DFT results

r2SCAN predicts that Y3HfGa12 (P4/mmm) has a minimum Ga–Ga interatomic distance of 2.88 angstrom, a Hf–Ga nearest-neighbor distance of 2.88 angstrom and an Y–Ga nearest-neighbor distance of 2.97 angstrom.

r2SCAN predicts that Co4FeTi3 (P4/mmm) has a Fe–Co nearest-neighbor distance of 2.50 angstrom and a Ti–Co nearest-neighbor distance of 2.57 angstrom.

r2SCAN+rVV10 gives Mn2S6Ta (C2/m) a Mn–S nearest-neighbor distance of 2.26 angstrom and a Ta–S nearest-neighbor distance of 2.32 angstrom.

r2SCAN predicts that GeRhZn (P4/nmm) has a minimum Zn–Zn interatomic distance of 2.43 angstrom and a Rh–Ge nearest-neighbor distance of 2.56 angstrom.

r2SCAN+rVV10 predicts that As2La6SnTe3 (C2/m) has a La–As nearest-neighbor distance of 3.05 angstrom, a La–Sn nearest-neighbor distance of 3.16 angstrom and a La–Te nearest-neighbor distance of 3.24 angstrom.

r2SCAN gives La2Pd3PtSn4 (P-4m2) a Pd–Sn nearest-neighbor distance of 2.61 angstrom, a Pt–Sn nearest-neighbor distance of 2.67 angstrom and a La–Pd nearest-neighbor distance of 3.46 angstrom.

r2SCAN predicts that Ge2Pt3Sn2 (C2/m) has a Pt–Ge nearest-neighbor distance of 2.46 angstrom and a Pt–Sn nearest-neighbor distance of 2.74 angstrom.

r2SCAN+rVV10 predicts that BiGa2Sn (P2_1/m) has a minimum Ga–Ga interatomic distance of 2.68 angstrom, a Ga–Sn nearest-neighbor distance of 2.88 angstrom and a Ga–Bi nearest-neighbor distance of 3.02 angstrom.

r2SCAN gives Ir3Ga5 (P-4n2) an Ir–Ga nearest-neighbor distance of 2.43 angstrom.

r2SCAN gives Ga2MgPd2 (P4/mbm) a Pd–Ga nearest-neighbor distance of 2.57 angstrom and a Mg–Pd nearest-neighbor distance of 2.72 angstrom.

r2SCAN predicts that BSi3Tb5 (P6_3/mcm) has a Tb–B nearest-neighbor distance of 2.60 angstrom and a Tb–Si nearest-neighbor distance of 2.99 angstrom.

r2SCAN gives Nb6Co16Si7 (Fm-3m) a Co–Si nearest-neighbor distance of 2.28 angstrom and a Nb–Co nearest-neighbor distance of 2.72 angstrom.

r2SCAN+rVV10 predicts that C6H13Cl2NO5 (P2_1) has a H–O nearest-neighbor distance of 0.98 angstrom, a H–N nearest-neighbor distance of 1.04 angstrom, a C–H nearest-neighbor distance of 1.09 angstrom, a C–O nearest-neighbor distance of 1.25 angstrom, a C–N nearest-neighbor distance of 1.50 angstrom and a C–Cl nearest-neighbor distance of 1.78 angstrom.

r2SCAN predicts that V3Co7 (C2/m) has a V–Co nearest-neighbor distance of 2.39 angstrom and a minimum Co–Co interatomic distance of 2.47 angstrom.

r2SCAN+rVV10 predicts that Cl6IrRb2 (Fm-3m) has an Ir–Cl nearest-neighbor distance of 2.33 angstrom and a Rb–Cl nearest-neighbor distance of 3.45 angstrom.

r2SCAN predicts that Ag6Mg2Sn (C2/m) has a Mg–Ag nearest-neighbor distance of 2.82 angstrom, a minimum Ag–Ag interatomic distance of 2.86 angstrom and an Ag–Sn nearest-neighbor distance of 2.90 angstrom.

r2SCAN gives GaNiY (P6_3/mmc) a Ni–Ga nearest-neighbor distance of 2.44 angstrom and an Y–Ni nearest-neighbor distance of 3.03 angstrom.

r2SCAN predicts that LaYUO6 (P-31c) has a U–O nearest-neighbor distance of 2.09 angstrom, an Y–O nearest-neighbor distance of 2.26 angstrom and a La–O nearest-neighbor distance of 2.48 angstrom.

r2SCAN+U predicts that MoNpO6Sc (P4_2nm) has a Np–O nearest-neighbor distance of 2.08 angstrom, a Sc–O nearest-neighbor distance of 2.09 angstrom and a Mo–O nearest-neighbor distance of 2.10 angstrom.

r2SCAN predicts that Cr3P4Pt (Pm) has a Cr–P nearest-neighbor distance of 2.32 angstrom and a Pt–P nearest-neighbor distance of 2.45 angstrom.

r2SCAN+U gives CoMgO4Si (Pnma) a Si–O nearest-neighbor distance of 1.61 angstrom, a Co–O nearest-neighbor distance of 2.06 angstrom and a Mg–O nearest-neighbor distance of 2.06 angstrom.

r2SCAN predicts that O2Si (Ia-3d) has a Si–O nearest-neighbor distance of 1.61 angstrom.

r2SCAN predicts that Ru3Sn6Sr (Cmcm) has a Ru–Sn nearest-neighbor distance of 2.56 angstrom and a Sr–Sn nearest-neighbor distance of 3.47 angstrom.

r2SCAN predicts that CaPtGa4 (Cmcm) has a Pt–Ga nearest-neighbor distance of 2.47 angstrom, a minimum Ga–Ga interatomic distance of 2.70 angstrom and a Ca–Ga nearest-neighbor distance of 2.90 angstrom.

r2SCAN predicts that Ir3MgSc2 (Cmmm) has a Sc–Ir nearest-neighbor distance of 2.71 angstrom and a Mg–Ir nearest-neighbor distance of 2.75 angstrom.

r2SCAN predicts that Nb2MoIn (P4/mmm) has a Nb–Mo nearest-neighbor distance of 2.78 angstrom and a Nb–In nearest-neighbor distance of 2.97 angstrom.

r2SCAN predicts that Ru2Si (Cm) has a Ru–Si nearest-neighbor distance of 2.40 angstrom.

r2SCAN gives CuLa2Ni3Sb4 (P-4m2) a Ni–Sb nearest-neighbor distance of 2.53 angstrom, a Cu–Sb nearest-neighbor distance of 2.61 angstrom and a La–Ni nearest-neighbor distance of 3.31 angstrom.

r2SCAN predicts that Cr4P3 (Cmcm) has a Cr–P nearest-neighbor distance of 2.30 angstrom.

r2SCAN gives Sc4Sn2CN (P-3m1) a Sc–N nearest-neighbor distance of 2.26 angstrom, a Sc–C nearest-neighbor distance of 2.28 angstrom and a Sc–Sn nearest-neighbor distance of 3.08 angstrom.

r2SCAN gives hexagonal Nb5Si3 a Nb–Si nearest-neighbor distance of 2.60 angstrom and a minimum Nb–Nb interatomic distance of 2.62 angstrom.

r2SCAN gives Na2SiTeO6 (R3) a Si–O nearest-neighbor distance of 1.79 angstrom, a Te–O nearest-neighbor distance of 1.92 angstrom and a Na–O nearest-neighbor distance of 2.26 angstrom.